Simulation summary

lanthanum tantalum silicide LaTaSi3 (space group No. 194) / GGA-PBEsol / incompressibility 129 GPa